Computed values

polar orthorhombic (Pca21) ZrO2 with La on 6.25% of the cation sites and H on 3.12% of the anion sites, stress-free, one quasi-random Zr30La2O62H2 cell; HSE06 (remark: not checked against measurements); tr(ε_∞)/3 4.67
first transition state in the aqueous cleavage of the Si-O bond of SiF3-OB(OH)3⁻ (a cluster model of borosilicate glass) by HF2⁻, 3 further explicit waters, etchant at 1 mol/L, associative path; at this point: Si-F forms; ωB97M-V/SMD//B3LYP-D4 (remark: continuum solvation is poor at so high a charge); Wiberg bond index (WBI) for the Si-O bond to the departing group 0.85; IAO atomic charge at the Si centre 2.09 e; IAO-derived partial atomic charge on the O being displaced -0.91 e; WBI of the forming Si–F bond 0.10
reaction Ru(tmm)(CO)3* → Ru(CH2C(CH)CH2)(CO)3* + H* on Ru(0001) precovered with 3.1 tmm per nm², 1.59 nm² cell, tmm: trimethylenemethane; harmonic transition-state theory on optB88-vdW//rev-vdW-DF2 (remark: the same calculation in rev-vdW-DF2 missed its lab check on clean surfaces' barriers; may be too fast, as any rise to the separated fragments isn't counted); log10 of the rate constant of the forward reaction in s⁻¹ at 200 °C -3.4; log10 of the rate constant of the forward reaction in s⁻¹ at 300 °C -1.0; log10 of the rate constant of the forward reaction in s⁻¹ at 400 °C 0.7; log₁₀ of the reaction probability per gas-surface collision at 300 °C, without blocking by the layer -12.7
adsorbed CF3COOH on alpha-cristobalite SiO2(101), 4.9 single SiOH/nm², molecular adsorption, coverage 0.61 nm⁻²; r2SCAN+rVV10; Bader net charge on the adsorbed molecule or its fragments -0.03 e; vacuum level shift ΔE_vac due to adsorption 0.02 eV
InGaZnO4 [P2/m, no. 10], F_i-W_In associate, Ga and Zn ordered in rows, charge +2, on the In site with 6 O at 2.17 to 2.23 Å, atom: W with 6 O at 1.75 to 2.09 Å, part of the defect; HSE06 ΔSCF on r2SCAN geometries (remark: such values missed their lab check, which had only other elements); W 4f core-level shift with respect to W_Ga in the +3 charge state -0.78 eV
AlN [P6_3mc, no. 186], silicon on a nitrogen site at an I1-type (0001) stacking fault, q = -1; HSE06 on r2SCAN geometries (remark: not checked against measurements); dopant segregation energy at the site closest to the fault plane, taken from the side of the polar fault with the lower dopant energy, negative values meaning segregation is favored -0.237 eV
gaseous ZrCp(NMe2)2⁻, singlet, anion of: (cyclopentadienyl)bis(dimethylamido)zirconium; PBE0-D3(BJ)//ωB97X-D3(BJ) (remark: a ground state's spin is unsure; more diffuse functions might bind the anion more; the ion is at best metastable); E_el(S = 1) − E_el(S = 0) 0.01 eV
vasilite (Pd16S7), after r2SCAN structural relaxation; HSE06 + Boltzmann transport with a constant mean free path (remark: not checked against measurements); transverse Lorentz-force magnetoresistance Δρ/ρ (mean over three axes, B × MFP = 100 T nm) 2.6 %; transverse Lorentz-force magnetoresistance Δρ/ρ (mean over three axes, B × MFP = 1000 T nm) 67 %; orbital contribution to the longitudinal magnetoresistance at Bλ = 100 T nm, averaged over x, y and z 1.7 %; orbital contribution to the longitudinal magnetoresistance at Bλ = 1000 T nm, averaged over x, y and z 27 %
theta-TaN [P-6m2], Ir on Ta's site; PBEsol (remark: not checked against measurements); lowest principal elastic dipole moment (positive sign: defect expands the lattice) 2.2 eV; second-largest principal component of the elastic dipole tensor (positive if the defect expands the lattice) 2.2 eV; highest principal component of the elastic dipole tensor, P_max (positive for expansion of the host) 3.0 eV
bare Mo(110) slab, N atom (bonded to 2 C and Ti) of intact adsorbed Ti(NMe2)4, adsorbed at an areal density of 0.89/nm²; RPBE ΔSCF on r2SCAN+rVV10 geometries (remark: not checked against measurements; the hole is probably overscreened in this small cell; a charge-transfer final state, so the main line may lie higher); XPS chemical shift of N 1s relative to nitrogen bonded to 2 C and Ti in gaseous tetrakis(dimethylamido)titanium, corrected by adding the adsorbate-free substrate's work function -0.33 eV
bare (100)-oriented Ge substrate with p(2×2)-ordered buckled dimers vs. an a-SiO2 substrate with 4.1 surface OH groups/nm², initial uptake of B2H6 with no inhibitor, p_precursor = 10 Pa; transition-state theory on optB88-vdW//r2SCAN+rVV10 (no better than guessing on published processes) (remark: r2SCAN+rVV10 missed its lab check on sticking probabilities; first steps on ideal surfaces, not a film's selectivity; one patch of a glass that a learned potential made; the limits are for a further step that takes 1 s or no time; the slab has a lower form; this approach missed its lab check on selectivity); lower limit of log₁₀[r_uptake(bare Ge)/r_uptake(SiO2)] at 400 °C -1.5; lower limit of log₁₀[r_uptake(bare Ge)/r_uptake(SiO2)] at 500 °C -2.9; lower limit of log₁₀[r_uptake(bare Ge)/r_uptake(SiO2)] at 600 °C -4.0; upper limit of the log10 uptake rate ratio, bare Ge vs. SiO2, at 400 °C 2.5; upper limit of the log10 uptake rate ratio, bare Ge vs. SiO2, at 500 °C 2.3; upper limit of the log10 uptake rate ratio, bare Ge vs. SiO2, at 600 °C 2.2
dissociation of adsorbed NC(O)O into adsorbed CO2 and N on Cu(111); rev-vdW-DF2; N–C distance in the transition state, breaking bond 2.03 angstrom; TS imaginary mode frequency with a frozen slab (absolute value) 280 cm-1; net QTAIM charge on the adsorbate in the transition state -1.12 e; ZPE difference between transition state and initial state -0.03 eV
amorphous WO3 with 4.1 OH per nm² (a model of tungsten's native oxide), reaction EtOH → OEt* + H* (by O-H scission; EtOH = ethanol), 1.46 nm² cell, gas at 10 Pa; transition-state theory on HSE06-D3(BJ)//r2SCAN+rVV10 (remark: r2SCAN+rVV10 missed its lab check on sticking probabilities; one patch of a glass that a learned potential made; with estimated vibrations); Arrhenius activation energy referenced to the adsorbed state at 250 °C 1.05 eV; log10[k(250 °C)/s⁻¹] for the adsorbed precursor state reacting 3.4; log10(k_rev/s⁻¹) at 250 °C 5.0; log10 of the forward rate per site in s⁻¹ at 250 °C, ignoring the reverse reaction -2.7
zinc-blende Ge0.5Si0.5 [F-43m, no. 216], W_Ge, ordered supercell, q = 0, 2 unpaired spins; PBEsol (partly with r2SCAN force constants) + T-matrix and Boltzmann transport (remark: the same calculation in r2SCAN missed its lab check; leaves out scattering by the defect's spin or reorientation; from a small supercell, whose images affect the defect strongly; the real, disordered material conducts heat much less well); lattice thermal conductivity at 300 K for a defect concentration of 1 × 10¹⁷ cm⁻³ 108 W m-1 K-1; lattice thermal conductivity (LTC) with 1 × 10^18 defects/cm^3 at T = 300 K 99.9 W m-1 K-1; κ_lat(300 K) at a defect concentration of 1×10¹⁹ cm⁻³ 74.0 W m-1 K-1; lattice thermal conductivity (LTC) with 1 × 10^20 defects/cm^3 at T = 300 K 36.8 W m-1 K-1; phononic thermal conductivity at 300 K with 1 × 10²¹ defects per cubic centimetre 13.1 W m-1 K-1
amorphous In-Ga-Zn oxide (In:Ga:Zn = 1:1:2), H atom (of a hydroxyl; nearest O at 1.002 and 1.61 Å; its O has Zn at 1.98 Å (which has 5 O), Zn at 2.05 Å (4 O), In at 2.33 Å (6 O)) at interstitial H (charge +1; as a hydroxyl; nearest metals Zn at 2.2 Å, Zn at 2.4 Å, Zn at 2.5 Å, Ga at 2.5 Å and In at 2.7 Å); r2SCAN (remark: such values missed their lab check, which had only other elements; a learned potential made the glass); nuclear quadrupole coupling constant C_Q of ²H 0.186 MHz; asymmetry η_Q of the quadrupole coupling tensor 0.03
ZB GaAs, H_i-O_As associate, charge +2, atom: Ga with 1 O at 2.05 Å and 3 As at 2.42 to 2.50 Å, 2.1 Å from the defect; r2SCAN; net Bader charge on Ga in the ground state 0.87 e; change in Ga Bader charge relative to the perfect crystal 0.20 e